Computed values

Task: estimate the harmonic transition-state theory on optB88-vdW//rev-vdW-DF2 result for the reaction CH3C(O)2CHC(CH)O* + O* → CH3C(O)2CHC(C)O* + OH* on Ru(10-11) (remark: the same calculation in rev-vdW-DF2 missed its lab check on barriers).
Answer: log10(kf/s⁻¹) at 200 °C, per site at unit coverages -3.8, log10(kf/s⁻¹) at 300 °C, per site at unit coverages -0.9, log10(kf/s⁻¹) at 400 °C, per site at unit coverages 1.2 and base-10 logarithm of the per-site reverse rate constant in s⁻¹ at 300 °C and unit coverages -0.1

Task: estimate the harmonic transition-state theory on RPBE//rev-vdW-DF2 result for Mo(CH3C(CH2)(CH3)N)* → Mo* + CH3C(CH2)(CH3)N* on Mo(111).
Answer: log10(kf/s⁻¹) at 200 °C 4.1, log10(kf/s⁻¹) at 300 °C 5.7, log10(kf/s⁻¹) at 400 °C 6.8 and base-10 logarithm of the per-site reverse rate constant in s⁻¹ at 300 °C and unit coverages 8.8

Q: What does harmonic transition-state theory on r²SCAN+rVV10//rev-vdW-DF2 give for the reaction Ir(EtCp)(CO)2* + O* → Ir(EtCp)(CO)* + CO2* on Ir(111) (remark: the same calculation in rev-vdW-DF2 missed its lab check on barriers; only an estimate, as no saddle converged)?
A: The log10(kf/s⁻¹) at 200 °C, per site at unit coverages is 6.3, the log10(kf/s⁻¹) at 300 °C, per site at unit coverages is 7.6, the log10(kf/s⁻¹) at 400 °C, per site at unit coverages is 8.6 and the base-10 logarithm of the per-site reverse rate constant in s⁻¹ at 300 °C and unit coverages is 8.4.

Q: What does harmonic transition-state theory on optB88-vdW//rev-vdW-DF2 give for the reaction Ti(CH3)(Cp)* → Ti(CH3)* + (Cp)* on Si-terminated C49-TiSi2(021) (axes a < c < b) (remark: the same calculation in rev-vdW-DF2 missed its lab check on barriers; a much lower path may exist; DFT didn't follow the whole path)?
A: The log10(kf/s⁻¹) at 200 °C is -2.5, the log10(kf/s⁻¹) at 300 °C is 0.4, the log10(kf/s⁻¹) at 400 °C is 2.4 and the base-10 logarithm of the per-site reverse rate constant in s⁻¹ at 300 °C and unit coverages is 8.9.

Q: What does harmonic transition-state theory on rev-vdW-DF2 give for the elementary step CH3C(N)N* + * → CH3CN* + N* on Co(0001) (remark: this method missed its lab check on barriers; the program warned about an electronic state)?
A: The log10(kf/s⁻¹) at 200 °C is 5.2, the log10(kf/s⁻¹) at 300 °C is 6.7, the log10(kf/s⁻¹) at 400 °C is 7.7 and the base-10 logarithm of the per-site reverse rate constant in s⁻¹ at 300 °C and unit coverages is 2.9.

Task: estimate the harmonic transition-state theory on RPBE//rev-vdW-DF2 result for the dissociation step *CHCHC → *CHC + *CH on N/Rh(111) with 4.0 N atoms per nm² already on the surface (A = 1.01 nm²).
Answer: log10(kf/s⁻¹) at 200 °C 0.8, log10(kf/s⁻¹) at 300 °C 3.1, log10(kf/s⁻¹) at 400 °C 4.6 and base-10 logarithm of the per-site reverse rate constant in s⁻¹ at 300 °C and unit coverages 4.3

Q: What does harmonic transition-state theory on RPBE//rev-vdW-DF2 give for the reaction Ti(CH3CH(CH3)O)2(NH2)* → Ti(CH3CH(CH3)OH)(CH3CH(CH3)O)(NH)* on N/Ti-terminated TiN(100)?
A: The log10(kf/s⁻¹) at 200 °C is -1.8, the log10(kf/s⁻¹) at 300 °C is 0.8, the log10(kf/s⁻¹) at 400 °C is 2.7 and the 300 °C reverse rate constant, log10(k/s⁻¹) is 12.7.

Q: What does harmonic transition-state theory on r²SCAN+rVV10//rev-vdW-DF2 give for the surface step H2* + O* → OH* + H* over Si-terminated WSi2(112) (tetragonal phase) (remark: the same calculation in rev-vdW-DF2 missed its lab check on barriers; the surface itself rearranges)?
A: The log10(kf/s⁻¹) at 200 °C, per site at unit coverages is 2.1, the log10(kf/s⁻¹) at 300 °C, per site at unit coverages is 3.3, the log10(kf/s⁻¹) at 400 °C, per site at unit coverages is 4.2 and the base-10 logarithm of the per-site reverse rate constant in s⁻¹ at 300 °C and unit coverages is -2.4.